Calculated properties

CoLiRb2Cl6 (No. 164), neutral H_i, 30-atom simulation cell
functional: HSE06
net spin moment of the cell: 9 μB
largest spin moment on one atom: 2.992 μB

Ni5O8 (No. 12), neutral V_Ni (site 3 of 3), 26-atom simulation cell
functional: r²SCAN+rVV10
remark: not the ground state
net spin moment of the cell: 4 μB
largest spin moment on one atom: 1.459 μB

NbRb3Se3Te (No. 160), neutral Nb_Te, 32-atom simulation cell
functional: SCAN+rVV10
net spin moment of the cell: 5 μB
largest spin moment on one atom: 2.613 μB

alpha-quartz silicon(IV) oxide, Na_Si, doped with 5.56% sodium
functional: TM
remark: doubtful: the cell's symmetry or starting geometry may have kept it from a lower structure
net spin moment of the cell: 3 μB
largest spin moment on one atom: 0.550 μB

magnesium selenide (No. 136), Bi_Se, substituted fraction x = 1/16
functional: optB88-vdW
net spin moment of the cell: 0.999 μB
largest spin moment on one atom: 0.333 μB

alpha-copper(I) gallium oxide, Na_Ga, doped with 25% sodium
functional: r²SCAN+SOC
net spin moment of the cell: 1.985 μB
largest spin moment on one atom: 0.338 μB
largest orbital moment on one atom, in size: 0.019 μB

Mo3WS4Te4 (No. 187), neutral V_Mo (next to 6 Te), 48-atom simulation cell
functional: r²SCAN+rVV10
remark: doubtful
net spin moment of the cell: 0.136 μB
largest spin moment on one atom: 0.037 μB

LiNbO2 (P63/mmc), Cd substituting for Nb, 1 in 8
functional: AM05
remark: doubtful
net spin moment of the cell: 0.223 μB
largest spin moment on one atom: 0.041 μB

gallium monosulfide (No. 166), Co_Ga, substituted fraction x = 1/14
functional: r²SCAN+rVV10
net spin moment of the cell: 2 μB
largest spin moment on one atom: 1.972 μB

Al4GaIn3N8 (No. 156), neutral V_Al (site 2 of 4), 48-atom simulation cell
functional: OFR2
remark: doubtful: the moment doesn't fit the electron count, so bands are partly filled on this k-mesh
net spin moment of the cell: 2.761 μB
largest spin moment on one atom: 0.506 μB

Sn3S2Se4 (No. 164), P_S, doped with 12.5% phosphorus
functional: B3LYP
net spin moment of the cell: 1 μB
largest spin moment on one atom: 0.283 μB

FeZrF6 (Fm-3m), neutral Fe vacancy, 32-atom cell
functional: r2SCAN
net spin moment of the cell: 14 μB
largest spin moment on one atom: 4.036 μB

Ni2PdSc (No. 123), Ag_Pd, substituted fraction x = 1/8
functional: EV93
remark: doubtful
net spin moment of the cell: 3.088 μB

Al3InPAs3 (No. 25), Zn_In, substituted fraction x = 1/4
functional: r2SCAN
remark: doubtful: the moment doesn't fit the electron count, so bands are partly filled on this k-mesh
net spin moment of the cell: 0.638 μB
largest spin moment on one atom: 0.072 μB

NaH2S2O4 (No. 5), As_S (2-fold site), substituted fraction x = 1/8
functional: WC
net spin moment of the cell: 1 μB
largest spin moment on one atom: 0.727 μB

CsMgBr3 (P63/mmc), neutral Mg vacancy, 30-atom cell
functional: PBEsol
remark: doubtful: the moment doesn't fit the electron count, so bands are partly filled on this k-mesh
net spin moment of the cell: 1.756 μB
largest spin moment on one atom: 0.170 μB

Cd3ZnS3Te (P3m1), Ga substituting for Zn, 1 in 4
functional: PBEsol
remark: doubtful: the moment doesn't fit the electron count, so bands are partly filled on this k-mesh
net spin moment of the cell: 0.667 μB
largest spin moment on one atom: 0.147 μB

SnGe3Se8 (No. 5), P_Se (site 4 of 4), substituted fraction x = 1/24
functional: PBEsol
net spin moment of the cell: 1 μB
largest spin moment on one atom: 0.352 μB

rocksalt lead monoselenide, Mo_Pb, substituted fraction x = 1/16
functional: PBEsol+SOC
remark: doubtful: the moment doesn't fit the electron count, so bands are partly filled on this k-mesh
net spin moment of the cell: 2.94 μB
largest spin moment on one atom: 2.251 μB
largest orbital moment on one atom, in size: 0.104 μB

hexagonal GaYO3 (No. 185), Be_Ga, substituted fraction x = 1/6
functional: BEEF-vdW
net spin moment of the cell: 1.001 μB
largest spin moment on one atom: 0.478 μB

SrLa2Ni9 (R-3m), neutral Ni vacancy (site 2 of 3), 36-atom cell
functional: BEEF-vdW
remark: doubtful
net spin moment of the cell: 0.078 μB

GeS2 (P42/nmc), Rh substituting for Ge, 1 in 8
functional: r²SCAN+D3(BJ)
net spin moment of the cell: 1.073 μB
largest spin moment on one atom: 0.493 μB

Ga2In2P3As (No. 6), neutral Ga_P (site 3 of 6), 32-atom simulation cell
functional: HISS
remark: doubtful
net spin moment of the cell: 0.500 μB
largest spin moment on one atom: 0.082 μB

LiNa3I4 (No. 65), Pb_Na (site 2 of 2), substituted fraction x = 1/12
functional: r²SCAN+rVV10
net spin moment of the cell: 1 μB
largest spin moment on one atom: 0.456 μB